DFT results

rhombohedral GST-427, Te_Sb^{0} defect, 52-atom cell, from the pure elements | r2SCAN+rVV10+SOC (remark: doubtful: it includes the strain energy of another functional's geometry) | E_f 0.99 eV
InBi4Se7 (space group P-3m1, #164), V_Bi^{0} defect (site 2 of 2), 36-atom cell, from the pure elements | HSE06+D3(BJ) (remark: doubtful: it includes the strain energy of another functional's geometry) | E_f 3.27 eV
MgYNi2Si2 (space group P-3m1, #164), (11-20) surface, 6.0 Å film | HSE | calculated band gap Eg 0.00 eV
PtPd3Ni4 (space group I4/mmm, #139), (100) surface, 3.8 Å film | GGA-PBEsol | γ_surf 2.15 J m⁻²
Mo3B2 (space group P4/mbm, #127), Sc_Mo defect (6-fold site), 1 in 18 | HSE | energy of substitution -0.76 eV
MnFeB3 (space group Cmcm, #63), (001) surface, 5.9 Å film | HSE | calculated band gap Eg 0.00 eV
TiSnTaSe6 (space group P3m1, #156), I_Se defect (site 6 of 6), 1 in 24 | rVV10 | density of states within about 0.4 eV of the Fermi energy 0.406 states/eV per atom
Hf4NbC2N3 (space group Cm, #8), Cl_C defect (site 1 of 2), 1 in 6 | GGA-PBEsol | density of states within about 0.4 eV of the Fermi energy 0.333 states/eV per atom
MnAs2F12, nanosheet | HISS | calculated largest energy gap near the Fermi level 5.905 eV | calculated E_gap (HOMO-LUMO) 5.905 eV | largest local magnetic moment (spin contribution) 4.485 μ_B
GaAl4N5 (space group I-4, #82) | r²SCAN (remark: doubtful) | directionally averaged hole effective mass (harmonic mean) 0.645 m0
CdZnHg2Se3Te (space group Cm) | HSE | volume 29.1 A^3/atom
rhombohedral bismuth selenide (space group R-3m, #166), I_Se defect (3-fold site), 1 in 21 | r2SCAN+D3(BJ) | a-axis lattice constant 4.187 angstrom | unit cell dimension c 29.45 angstrom | average distance from the dopant site to its 3 nearest neighbors 3.198 angstrom | per-atom volume change ΔV/V0 2.336 %